Computed values

compound	system	theory	remark	result
bare TiN(100)	reaction [CH2O3S]H* + RuO4 → [CH2O3S]ORuO2(OH)* at a full inhibitor layer of methanesulfonic acid (bound by MeSO3H → CH3SO3* + ½ H2; 5.6 per nm²), 1.78 nm² cell	rev-vdW-DF2//r2SCAN+rVV10	not checked against measurements; an unconfirmed saddle; its electronic state is in doubt	transition-state level, with the zero of energy at the separated reactants 0.99 eV
bare W(110)	reaction [C2H5O]* + HfCl4 → Cl* + [C2H5O]HfCl3 at a full inhibitor layer of (3-aminopropyl)triethoxysilane (bound by APTES → SiC7H18NO2* + C2H5O*; 1.3 per nm²), 1.48 nm² cell	r2SCAN+rVV10	not checked against measurements; the reference layer relaxed to a lower form	transition-state level, with the zero of energy at the separated reactants 0.38 eV; barrier height measured from the adsorbed state 0.88 eV; overall energy change of reaction from isolated reactants to isolated products -0.40 eV
OH-terminated amorphous HfO2 (6.7 OH nm⁻²)	reaction [C3H3N2]H* + HfCl4 → [C3H3N2]HfCl3* + HCl at a full inhibitor layer of imidazole (bound by imidazole + OH* → C3H3N2* + H2O; 3.3 per nm²), simulation cell cross-section 1.19 nm²	ωB97M-V//r2SCAN+rVV10	not checked against measurements; an unconfirmed saddle; one patch of a glass that a learned potential made	transition-state level, with the zero of energy at the separated reactants 0.01 eV; barrier height measured from the adsorbed state 2.33 eV
Mo(110) with a (2×1) array of threefold-coordinated O adatoms at a coverage of 0.5 ML	reaction [C6H6N]* + HfCl4 → Cl* + [C6H6N]HfCl3* at a full inhibitor layer of aniline (bound by aniline → C6H6N* + ½ H2; 3.9 per nm²), less one molecule per cell,, simulation cell cross-section 1.82 nm²	optB88-vdW//r2SCAN+rVV10	not checked against measurements; the top may be a constrained point on the way into the layer	transition-state level, with the zero of energy at the separated reactants 0.01 eV
bare Cu(111)	reaction Cu(dmap)2 → Cu(dmap)* + dmap* (Cu(dmap)2 = bis(1-dimethylamino-2-propoxo)copper), 1.48 nm² cell	rev-vdW-DF2//r2SCAN+rVV10	r2SCAN+rVV10 missed its lab check on barriers; a higher saddle may lie on the way	transition-state level, with the zero of energy at the separated reactants -1.68 eV
OH-terminated amorphous Al2O3 (7.2 OH nm⁻²)	reaction [C8H17O3P]H* + MoO2Cl2 → [C8H17O3P]MoO2Cl* + HCl at a full inhibitor layer of octylphosphonic acid (bound by OctPO3H2 → OctPO3H2*; 4.5 per nm²), less one molecule per cell,, simulation cell cross-section 1.11 nm²	rev-vdW-DF2//r2SCAN+rVV10	not checked against measurements; from a constrained structure, not a true saddle; one patch of a glass that a learned potential made; the products lie above the transition state; the reference layer relaxed to a lower form; the slab has a lower form	transition-state level, with the zero of energy at the separated reactants -0.11 eV
Ru(0001) with O adatoms occupying 25% of the hcp hollow sites in a (2×2) array	reaction HfCl4 → HfCl3* + Cl* at a full inhibitor layer of aniline (bound by aniline → C6H6N* + ½ H2; 4.0 per nm²), simulation cell cross-section 1.76 nm²	r2SCAN+rVV10	not checked against measurements; an inhibitor lifts off the surface, over an unknown barrier; includes a rearrangement of the surface; the inhibitors move aside, over an unknown barrier; the top may be a constrained point on the way into the layer	transition-state level, with the zero of energy at the separated reactants 0.38 eV; shift of the transition-state energy by the inhibitor, inhibited less uninhibited surface, each at its best site 2.69 eV
OH-terminated amorphous SiO2 (4.1 OH nm⁻²)	reaction O-H* + CoCp(CO)2 → O-Co(CO)2* + CpH (CoCp(CO)2 = dicarbonyl(cyclopentadienyl)cobalt) at a full inhibitor layer of bis(dimethylamino)dimethylsilane (bound by SiMe2(NMe2)2 + H* → SiC4H12N* + C2H7N; 2.1 per nm²), less one molecule per cell,, simulation cell cross-section 1.45 nm²	optB88-vdW//r2SCAN+rVV10	not checked against measurements; one patch of a glass that a learned potential made; the reference layer relaxed to a lower form; the slab has a lower form	transition-state level, with the zero of energy at the separated reactants 1.13 eV; barrier height measured from the adsorbed state 2.00 eV; shift of the transition-state energy by the inhibitor, inhibited less uninhibited surface, each at its best site 0.34 eV; E(adsorbed products) − E(separated reactants) 0.21 eV; overall energy change of reaction from isolated reactants to isolated products 0.94 eV